* clean (0001) surface of β-Si3N4, surface Si atom (bonded to 3 N, and to O of the adsorbate; 0.3 Å below the adsorbate-free surface's top heavy atom; Si-N 1.62 to 1.79 Å, Si-adsorbate O 1.75 Å) beside intact adsorbed Si(OEt)4, surface coverage 0.67 nm⁻²: HSE06 ΔSCF on r²SCAN+rVV10 geometries (remark: its lab check passed, but had no case like this; the surface is metastable, as it has a lower form; partly dissociated, with a bond stretched by over 18%) Si 2p3/2 BE (vs. E_vac of the adsorbate-free surface, one-point calibration to experiment) 107.17 eV, Si 2p3/2 BE shift from the substrate signal 0.36 eV
* Si0.5Ge0.5(100)(2×1) surface with one chlorine atom bonded to each end of every dimer, surface Si atom (bonded to 2 Si and Ge, and to F of the adsorbate; 3.3 Å below the adsorbate-free surface's top heavy atom) beside reacted ClF3 (split into Cl (on Si) and 3 × F (on Si)), surface coverage 0.82 nm⁻²: HSE06 ΔSCF on r²SCAN+rVV10 geometries (remark: one random arrangement of the alloy; other products may be lower) Si 2p3/2 BE (vs. E_vac of the adsorbate-free surface, one-point calibration to experiment) 106.45 eV, Si 2p3/2 BE shift from the substrate signal 1.01 eV
* fluorinated monoclinic HfO2(001) with 7.6 × 10¹⁴ bridging F atoms/cm², Si atom (bonded to 4 H) of intact adsorbed SiH4, surface coverage 0.95 nm⁻²: HSE06 ΔSCF on r²SCAN+rVV10 geometries (remark: its lab check passed, but had no case like this; one of several forms of this termination; the surface is metastable, as it has a lower form) Si 2p3/2 BE (vs. E_vac of the adsorbate-free surface, one-point calibration to experiment) 106.88 eV